First-principles data

| formula | symmetry | system | theory | remark | result |
|---|---|---|---|---|---|
| (0 0 1)-oriented Pd₆Au₅Al surface | Immm | 18.7 Å thin film | BEEF-vdW | - | average DOS within approximately ±0.2 eV of the Fermi level 0.313 states/eV per atom |
| TiIrCo₄ | F-43m | - | PBEsol | - | lattice constant a 6.558 angstrom |
| Ca2MnO4 | Pbam | (010) surface, 9.2 Å film | PBEsol+U | - | total magnetic moment per atom 0.43 Bohr magnetons per atom |
| AgCu7 | P2/m | neutral Cu vacancy (site 1 of 5), 32-atom cell | HSE06 | - | average DOS within approximately ±0.4 eV of the Fermi level 0.219 states/eV per atom |
| (0 1 0)-oriented Al₂B₃As₃Sb₂ surface | Imm2 | 7.5 Å thin film | r²SCAN+D3(BJ) | doubtful: the cells may differ in a second way, such as a distortion that only some of them made, so their differences needn't come from the stated change | E_vac − EF 4.44 eV |
| ferroelectric orthorhombic ZrO₂ | - | point defect In(Zr), substituted fraction x = 1/8 | WC | doubtful: the cell may not be fully relaxed | highest spin moment of any atom 0.162 μB |
| BaPt2Ga2 | P4/nmm | (100) surface, 8.9 Å film | HSE06 | - | E_vac − EF 3.31 eV |
| Cs₂SnHgBr₆ | R-3 | point defect Brᵢ⁰, 30-atom supercell | HSE06 | - | calculated E_LUMO − E_HOMO 0.000 eV |
| BiAs3S6 | P21/m | - | LDA | - | hole effective mass mh* harmonically averaged over directions 0.759 m₀ |
| Ca₅LaAg₄Ga₂ | P4/mmm | mid pair | PBEsol | doubtful | pair association energy (negative favors association) -0.035 eV |
| SiO₂ | P6₃22 | point defect Ir(Si), substituted fraction x = 1/12 | LDA | - | net spin magnetisation per cell 1 μB; highest spin moment of any atom 0.535 μB |
| (1 0 0)-oriented Pd₃In₂As surface | Cmc2₁ | 5.8 Å thin film | r2SCAN | doubtful: the cells may differ in a second way, such as a distortion that only some of them made, so their differences needn't come from the stated change | average DOS within approximately ±0.2 eV of the Fermi level 0.471 states/eV per atom |
| RuRh₂Pt₆ | C2/m | - | MACE-MPA-0 (machine-learned potential) | - | formation energy -0.01 eV atom⁻¹ |
| In5GaN4As2 | Cm | - | r2SCAN | - | average DOS within approximately ±0.4 eV of the Fermi level 0.063 states/eV per atom |
| Sr3Pd | Cmcm | Hf substituting for Sr (14-fold site), 1 in 18 | r2SCAN | - | average DOS within approximately ±0.4 eV of the Fermi level 0.832 states/eV per atom |
| Zr₅P₂S₄ | R-3m | point defect C(P), substituted fraction x = 1/6 | r²SCAN+D3(BJ) | - | average DOS within approximately ±0.4 eV of the Fermi level 0.351 states/eV per atom |